{"compound": "YCuSn", "space_group": "P6_3mc, hexagonal", "system": "in the ZrCuSn lattice", "method": "MS2", "density of states within about 0.2 eV of the Fermi level [states/eV per atom]": 0.197}